Calculated properties

substitutional Li on the W site in amorphous Ta40W35Si25 (mean value over the sites sampled) was studied in r2SCAN (remark: a learned potential made the glass), where its Bader charge of Li equals 0.82 e, its Bader volume of Li equals 2.9 Å³, its magnetic moment of Li equals 0 μB and its distance from Li to its nearest atom equals 2.40 Å.
Within r2SCAN, Li substituting for Ti in TiC (titanium carbide) [Fm-3m] is found to have a Bader charge of Li of 0.84 e, a magnetic moment of Li of 0 μB, a relaxation volume of 4.9 Å³ and a shortest Li-C distance of 1.89 Å.
Within r2SCAN, an interstitial Li atom in Mo3Si (trimolybdenum silicide) [Pm-3n] is found to have a Bader charge of Li of 0.75 e, a magnetic moment of Li of 0 μB, a relaxation volume of 11.2 Å³, a shortest Li-Mo distance of 2.09 Å and a shortest Li-Si distance of 2.24 Å.
Within r2SCAN, Li substituting for Mo in MoN (molybdenum mononitride) [Pnma] is found to have a Bader charge of Li of 0.88 e, a magnetic moment of Li of 0 μB, a relaxation volume of -3.7 Å³, a shortest Li-N distance of 2.12 Å and a shortest Li-Mo distance of 2.73 Å.